1. 3L WS2 (AbA-BcB-CaC), stacking sequence read from the bottom up, capital letters denote anions: rev-vdW-DF2 (remark: not checked against measurements) valence band maximum relative to the vacuum above -5.485 eV, conduction band minimum relative to the vacuum above -4.275 eV
2. 5-layer stack of MoS2 in AbA BaB AcA CaC AcA stacking, stacking sequence read from the bottom up, capital letters denote anions: LDA (remark: not checked against measurements) valence band maximum relative to the vacuum above -5.459 eV, conduction band minimum relative to the vacuum above -4.663 eV
3. 5-layer stack of BN in Ab Bc Ab Ca Ac stacking, stacking sequence read from the bottom up, capital letters denote anions: rev-vdW-DF2 (remark: not checked against measurements) valence band maximum relative to the vacuum above -6.040 eV, conduction band minimum relative to the vacuum above -1.912 eV
4. few-layer WSe2 (5 layers, AbA BaB AcA CbC BcB stacking order), stacking sequence read from the bottom up, capital letters denote anions: LDA (remark: not checked against measurements) valence band maximum relative to the vacuum above -5.110 eV, conduction band minimum relative to the vacuum above -4.185 eV